Simulation summary

formula & space group & method & calculated energy gap [eV] \\
\hline
Re2LuCP & Cmcm & DFT-r2SCAN & 0.0 \\
AcLiSiO4 & Pbcn & DFT-HSE06 & 6.5 \\
Sr3GeO5 & P-43m & DFT-HSE06 & 3.9 \\
TlCsSe2 & I-4m2 & HSEsol & 1.2 \\